substitutional Re on the S site in freestanding 2H-MoS2 monolayer was studied in r2SCAN+rVV10 (remark: such values missed their lab check), where its (+1/0) CTL above the VBM equals -0.01 eV, its donor ionization energy (+1/0) equals 1.78 eV, its vacuum-referenced (+1/0) charge transition level equals -6.17 eV, its acceptor ionization energy (0/-1) equals 2.00 eV, its (0/-1) CTL below the CBM equals -0.24 eV and its vacuum-referenced (0/-1) charge transition level equals -4.16 eV.
Within ωB97M-V/SMD//B3LYP-D4, the aqueous cleavage of the Si-H bond of SiH(GeH3)F-H (a cluster model of SiGe) by water (3 further explicit waters, in pure water, associative path) (remark: this method missed its lab check) is found to have an activation free energy at 25 °C (largest rise from the reactants or any earlier minimum) of 76.1 kJ/mol and a log10 of the reaction rate per bond in 1/s from the Eyring equation for pure water at 25 °C of -0.5.
Within DD-PBE0, substitutional N at the O site in a-InGaZnO with In:Ga:Zn = 1:3:2 (O site, d(Ga–O) = 1.85, 1.87, 1.89 Å in the defect-free cell) (remark: a learned potential made the glass; not checked against measurements, and a related check on crystals missed; one site in one model) is found to have an energy of the oxygen vacancy filling reaction with half a molecule of N2 (defect charge 0 unfilled and -1 filled, Fermi level at the conduction band minimum, negative if favoured) of -1.84 eV and an energy of the oxygen vacancy filling reaction with half a molecule of N2 (defect charge +2 unfilled and -1 filled, Fermi level at the conduction band minimum, negative if favoured) of -2.45 eV.
Within r2SCAN meta-GGA, interfacial Zn at coincident Mo(001)/TiN(001) (area per solute 0.79 nm², supercell with 8:9 surface cells, rotation angle 45°, in-plane strains in TiN of -0.7% and -0.7%) (remark: this method missed its lab check; an idealized interface, with no sites tried inside the TiN) is found to have a Rice-Wang strengthening energy per solute atom (positive = strengthening, negative = embrittling), solute remaining on the TiN surface of 2.53 eV and a change in interfacial work of separation ΔW_sep per area, solute on the TiN side after fracture of 0.51 J/m2.
F_S in free-standing monolayer GaS was studied in HSE06 hybrid DFT (remark: a lower bound, as the guest's own compounds aren't counted; not checked against measurements), where its neutral-state formation energy, Ga-rich, relative to F2 gas for F equals -2.04 eV and its neutral-state formation energy, S-rich, relative to F2 gas for F equals -0.49 eV.
B at a substitutional site neighboring In at a substitutional site in diamond cubic Si (Fd-3m, no. 227) (ground-state configuration in each charge state) was studied in DD-r2SCAN (remark: the pair may not be bound), where its (-1/-2) CTL above the VBM equals 0.64 eV, its pressure dependence of the (-1/-2) level above E_V, d(E_T − E_V)/dP equals -7 meV/GPa and its pressure dependence of the (-1/-2) level depth below E_C, d(E_C − E_T)/dP equals -10 meV/GPa.
gaseous SiCl2(CH2CH2CH3)(OB(OSiH3)2) was studied in ωB97X-D3(BJ), where its permanent dipole moment equals 2.03 D.
the bimolecular gas-phase exchange WF6 + SiCl4 → WClF5 + SiCl3F was studied in r2SCAN-D4//ωB97X-D3(BJ) (remark: not checked against measurements), where its ΔH‡ (298 K, singlet path, vs. separated reactants) equals 130.4 kJ/mol.
A C atom (in C4H8O; bonded to 3 H and C) of reacted butanal (inserted into a surface Si-O bond) on a-SiO2 with OH coverage of 4.1 nm⁻² (adsorption density 0.69 nm⁻²) was studied in r2SCAN+rVV10 (remark: one small patch, and a learned potential made the glass; the surface is metastable, as it has a lower form; other products may be lower), where its C-H bond distance equals 1.09 Å, its length of the C–C bond equals 1.52 Å and its vertical distance above the highest heavy atom of the adsorbate-free surface equals 1.9 Å.
Within CCSD(T)//ωB97X-D3(BJ), the gas-phase dissociative ionization e⁻ + SnCl(OEt) → SnCl + OEt⁺ (rearranged) + 2 e⁻ (remark: not checked against measurements) is found to have a thermodynamic energy threshold E_thr at 0 K of 9.86 eV.
Within LDA on r2SCAN+rVV10 geometries, the 3-cation-layer free-standing (0001) slab of hexagonal wurtzite ZnO (P63mc) (2×2 supercell, 2 F⁻ adsorbed on the positive surface and as many H⁺ on the negative surface per 36 Å² cell) (remark: not checked against measurements) is found to have a surface formation energy (mean of both faces, relative to the crystal and free HF at 0 K) of 0.4 J/m2 and an E − E(bulk P63mc wurtzite + free HF) at 0 K of 136.2 meV per cation.
Within r2SCAN+rVV10, H2 adsorbed on a full inhibitor layer of acetic acid (bound by AcOH + NH2* → C2H3O2* + NH3; 4.3 per nm²) on a-Si3N4 with 4.3 NH2/nm² and 4.3 NH/nm² (slab cell with a surface area of 1.16 nm²) (remark: one patch of a glass that a learned potential made; the slab has a lower form) is found to have a dipole moment change per cell upon adsorption (positive end outward = positive) of 0.00 e Å, a zero-point energy (ZPE) contribution to the adsorption energy of 0.05 eV and an entropy of adsorption in the harmonic approximation at 250 °C and 1 bar of -70 J/(mol K).
Within RPBE//rev-vdW-DF2, the dissociation of adsorbed Co(CH3C(O)CHC(CH2)O)(acac) into Co(acac)* and CH3C(O)CHC(CH2)O* on Co(0001) (acac: acetylacetonate) (remark: no saddle, and the path may rise further) is found to have a peak energy of the proposed reaction pathway with respect to the adsorbed reactant of 0.73 eV.
the surface reaction CHCHCCO_ads → C2H2_ads + CCO_ads over Cu(111) was studied in rev-vdW-DF2 (remark: this method missed its lab check), where its forward activation barrier from the adsorbed reactant equals 1.23 eV.
cyclo-C(CC)CCC(CH)CHCH adsorbed on Ru(10-15) was studied in RPBE//rev-vdW-DF2 (remark: the same calculation in rev-vdW-DF2 missed its lab check), where its E_f (vs. CH4(g), H2(g)) equals 12.40 eV.
Within collision-limit rate theory on PW6B95-D3(BJ)//ωB97X-D3(BJ), the bimolecular gas-phase exchange TiCl4 + AlI3 → TiCl3I + AlClI2 (remark: not checked against measurements; no saddle was found, and the real rate may be far lower) is found to have a log10 of an upper bound on the high-pressure-limit rate coefficient in cm³ molecule⁻¹ s⁻¹ at 100 °C of -9.7, a log10 of an upper bound on the high-pressure-limit rate coefficient in cm³ molecule⁻¹ s⁻¹ at 200 °C of -9.7, a log10 of an upper bound on the high-pressure-limit rate coefficient in cm³ molecule⁻¹ s⁻¹ at 300 °C of -9.7 and a log10 of an upper bound on the high-pressure-limit rate coefficient in cm³ molecule⁻¹ s⁻¹ at 400 °C of -9.6.
Within HSE06 hybrid DFT, Al_Se in free-standing monolayer 2H-MoSe2 (remark: the spin is unsure; such sites, shapes and spins missed their lab check) is found to have a μ_spin, net, at charge 0 of 3 Bohr magnetons.
A neutral Mo vacancy in Mo3Al (Pm-3n) (removed Mo referred to the pure element) was studied in RPBE on rescaled r2SCAN geometries (remark: not checked against measurements), where its formation energy E_f equals 3.0 eV.
The reaction Mo(cht)(CO)3 → C10H7MoO3* + H* (by C-H scission, on the surface's metal atoms; Mo(cht)(CO)3 = tricarbonyl(cycloheptatriene)molybdenum) at a full inhibitor layer of butanal (bound by butanal → C4H7O* + ½ H2; 5.6 per nm²) on pristine (100) surface of TiN (slab cell with a surface area of 1.78 nm²) was studied in rev-vdW-DF2//r2SCAN+rVV10 (remark: not checked against measurements; a product has no bond to the surface, and might desorb; its electronic state is in doubt), where its final-state energy with products adsorbed, relative to reactants at infinite separation equals 2.04 eV.
Within r2SCAN-D4//ωB97X-D3(BJ), the gas-phase ion-pair formation e⁻ + CrO3 → CrO2⁺ + O⁻ + e⁻ (remark: not checked against measurements) is found to have a thermodynamic energy threshold E_thr at 0 K of 13.02 eV.
Within ωB97M-V/C-PCM//B3LYP-D4, the aqueous cleavage of the Hf-N bond of Hf(NH2)3-NHHf(NH2)3 (a cluster model of a nitrogen-rich nitride of Hf) by water (model with 3 extra explicit waters, bond hydrolysis in pure water) (remark: this method missed its lab check; includes the metal's uptake of water; the metal may hold too few waters; forms with a further bridge, which can be much lower, were left out) is found to have a Gibbs free energy of the reactant complex relative to the separated reactants at 25 °C of -377.2 kJ/mol, a free energy barrier to Hf–N bond breaking measured from the isolated reactants at 25 °C of -312.9 kJ/mol and a G(product complex) − G(separated reactants) at 25 °C of -323.9 kJ/mol.
gaseous La(SH)3 (name: tris(sulfanyl)lanthanum) was studied in binary-encounter-Bethe (BEB) theory on Hartree-Fock orbitals with an ωB97M-V threshold (remark: not checked against measurements; Hartree-Fock's electronic state may differ from DFT's), where its σ_ion (total, electron impact, 70 eV) equals 17.3 Å², its σ_ion (total, electron impact, 100 eV) equals 16.1 Å², its σ_ion (total, electron impact, 200 eV) equals 12.0 Å², its σ_ion (total, electron impact, 500 eV) equals 6.72 Å² and its σ_ion (total, electron impact, 1000 eV) equals 3.99 Å².
an isolated slab with 6 metal-atom layers built from bulk P42/nmc HfO2 in the (101) orientation (indexed on a 3.6 × 3.6 × 5.2 Å cell, bare, doped with 1 Si for Hf per 45 Å² cell, dopants in the middle layers) was studied in r2SCAN+rVV10 (remark: not checked against measurements; the k-mesh can miss a band edge), where its ionization energy of the surface with the higher vacuum level equals 7.05 eV, its IE (lower-E_vac face) equals 6.93 eV, its EA (higher-vacuum-level surface) equals 2.72 eV, its electron affinity relative to the lower of the film's two vacuum levels equals 2.61 eV and its theoretical band gap (counting any surface states) equals 4.3 eV.
Within r2SCAN+rVV10//rev-vdW-DF2, the decomposition of adsorbed CH3NH2 to adsorbed CH2NH2 and adsorbed H on silicon-terminated HfSi(210) (indexed with b < c < a) (remark: the same calculation in rev-vdW-DF2 missed its lab check) is found to have a forward activation barrier from the adsorbed reactant of 1.39 eV and a TS energy vs. gas-phase reactant of -0.22 eV.